Within DFT (LDA), ilmenite-type CdZrO3 (stress-free) (remark: not checked against measurements; the ilmenite-type cell's phonons weren't tested) is found to have an energy with the perovskite phase taken as zero of -8.7 meV per formula unit.
Within HSE06 on r2SCAN+rVV10 geometries, 4H-NdGaO3 (relaxed to zero stress) (remark: not checked against measurements; the 4H hexagonal cell's phonons weren't tested) is found to have an energy with the perovskite phase taken as zero of 518.6 meV per formula unit.
Within r2SCAN+rVV10, 4H-SrSnO3 (relaxed to zero stress) (remark: not checked against measurements; the 4H hexagonal cell's phonons weren't tested) is found to have an energy with the perovskite phase taken as zero of 567.8 meV per formula unit.
4H-BaTiO3 (relaxed to zero stress) was studied in r2SCAN+rVV10 (remark: not checked against measurements; the 4H hexagonal cell's phonons weren't tested), where its energy with the perovskite phase taken as zero equals 182.6 meV per formula unit.
Within HSE06 on r2SCAN+rVV10 geometries, the ilmenite polymorph of LaYO3 (relaxed to zero stress) (remark: not checked against measurements; the ilmenite-type cell's phonons weren't tested) is found to have an energy with the perovskite phase taken as zero of 167.4 meV per formula unit.
Within r2SCAN+rVV10, the ilmenite polymorph of SrZrO3 (relaxed to zero stress) (remark: not checked against measurements; the ilmenite-type cell's phonons weren't tested) is found to have an energy with the perovskite phase taken as zero of 401.4 meV per formula unit.
Within HSE06 on r2SCAN+rVV10 geometries, the defect pyrochlore phase of KNbO3 (relaxed to zero stress) (remark: not checked against measurements; the defect-pyrochlore cell's phonons weren't tested) is found to have an energy with the perovskite phase taken as zero of 170.9 meV per formula unit.
4H hexagonal NdLuO3 (stress-free) was studied in DFT-PBEsol (remark: not checked against measurements; the 4H hexagonal cell is probably only metastable; the 4H hexagonal cell is partly reconstructed; the 4H hexagonal cell's phonons weren't tested), where its energy with the perovskite phase taken as zero equals 592.0 meV per formula unit.